Computed values

BaGd2CuO5 [Pnma]
functional: HSE06
calculated least direct gap: 3.74 eV
calculated band gap with spin-orbit coupling: 3.63 eV

cubic Cu2O (cuprous oxide) [Pn-3m], carbon replacing oxygen (C_O)
functional: r2SCAN, against HSE06's band edges
defect's donor level, below the conduction-band bottom: 1.46 eV
defect's acceptor level, above the valence-band top: 1.29 eV
defect's deepest level, from the nearer band edge: 0.74 eV

orthorhombic SnMgCe [Pnma]
functional: PBEsol
density: 6.01 g/cm³
energy above competing phases: 34 meV/atom
states at Fermi level: 2.97 per eV per atom

LiAlTe2 [I-42d], (110) surface
functional: RPBE
adsorption energy of H by RPBE: 0.79 eV

triclinic TiZn8Ag16Si7O32 [P1]
functional: r2SCANh
calculated band gap: 1.95 eV

HP-bismuth oxide
functional: r2SCAN, averaged at 300 K, over all directions
mean hole mass: 1.85 mₑ

triclinic TlAl7Si16O48 [P1]
functional: HSE06
calculated band gap: 5.05 eV

AgCuAl2O4 [P-6m2]
functional: r2SCAN
bulk modulus: 181 GPa

cubic Sr16Ge15NbO48 [Fm-3m]
functional: r2SCANh
volume: 11.1 Å³ per atom

NaTbSe2 [R-3m], (10-14) surface
functional: band alignment (HSE06, as a correction to r2SCAN+rVV10)
remark: about 1.8 eV less on a face of like energy; 4f levels left out
limiting barrier from GaAs by HSE06: 0.21 eV
barrier for holes from GaAs by HSE06 at the most stable face: 0.21 eV

tetragonal Co2NpSi2 [I4/mmm]
functional: r2SCAN
net magnetic moment: 0.00 μB per atom

orthorhombic Sn5Cu6Dy3(011) surface [Immm]
functional: r2SCAN
remark: on the DyCuSn side of (011), with the saddle 0.41 eV below the gas
barrier to splitting gaseous H2O in r2SCAN: 0.00 eV

rhombohedral Ag24TeS7F8 [R3]
functional: HSE06
calculated band gap: 0.84 eV

trigonal HgSb2 [P-3m1], nickel interstitial defect (Ni_i)
functional: r2SCAN+rVV10
binding energy of one added Ni atom: -0.22 eV
volume that one added Ni atom takes up: -0.9 Å³
change of the cell's net moment with one Ni atom added: 0.00 μB

trigonal ordered Zr0.25Ti0.75As [P3m1]
functional: r2SCAN
formation energy: -1.12 eV per atom

monoclinic Sc2GeTe4(40-1) surface [C2/m]
functional: r2SCAN
surface energy: 0.23 J/m²

orthorhombic NiNbB3 [Cmcm]
functional: r2SCAN
formation energy: -0.54 eV per atom

rhombohedral ordered SiTe0.875Se0.125 [R3m]
functional: r2SCAN+rVV10
density: 5.08 g/cm³
energy above competing phases: 341 meV/atom
cohesive energy: 3.45 eV/atom

tetragonal lanthanum dicarbide(110) surface [I4/mmm]
functional: r2SCAN+rVV10
surface energy: 0.83 J/m²

monoclinic GaMn5 [C2/m]
functional: r2SCAN
bulk modulus: 82 GPa

tetragonal ZnCu2SiTe4 [I-4], neutral tellurium vacancy (V_Te)
functional: r2SCAN+rVV10
change of the net moment by a vacancy: 0.00 μB

cubic Sc4Ge3(100) surface [I-43d]
functional: r2SCAN
surface energy: 1.40 J/m²

tetragonal AlMo6Ge [P-4m2], neutral molybdenum vacancy (V_Mo), Mo-rich
functional: r2SCAN
formation energy: 2.10 eV

Ti2Ta2C3 [C2/m]
functional: r2SCAN
volume: 11.9 Å³ per atom